r2SCAN+rVV10 run on CoPS(010) surface [P21/c], film thickness 13.4 Å finished: ionization energy = 5.16 eV
N12 run on Li2RaSiS4(100) surface [I-42m], film thickness 6.6 Å finished: ionization energy = 5.60 eV
MS1 run on low-temperature orthorhombic NaCN(001) surface [Pmmn], film thickness 14.6 Å finished: ionization energy = 7.54 eV
DFT-PBEsol run on Pb4S2SeTe [R-3m], (10-10) surface, 6.2 Å film finished: ionization energy = 4.58 eV
DFT-PBEsol run on PtSiS(100) surface [Pca21], film thickness 5.8 Å finished: ionization energy = 5.85 eV
DFT-PBEsol run on Ca2AgAuAs2, (11-20) film, about 9 Å thick, with Li for the outermost Ag finished: ionization energy = 3.79 eV
DFT (LDA) run on Cs2SeF4Cl2(101) surface [I4/m], film thickness 17.4 Å finished: ionization energy = 6.33 eV
DFT-r2SCAN run on NaReO4(001) surface [I41/a], film thickness 8.7 Å finished: ionization energy = 8.44 eV
DFT-r2SCAN run on UBi2O6 [P-3m1], (10-10) surface, 10.0 Å film finished: ionization energy = 6.34 eV
BLYP+D3(BJ) run on RbNaO(100) surface [P4/nmm], film thickness 8.1 Å finished: ionization energy = 1.40 eV
r2SCAN+SOC run on Ti2Te3(001) surface [C2/m], film thickness 17.3 Å finished: ionization energy = 4.48 eV
DFT (LDA) run on tetragonal CsTcO4(001) surface, film thickness 7.0 Å finished: ionization energy = 7.27 eV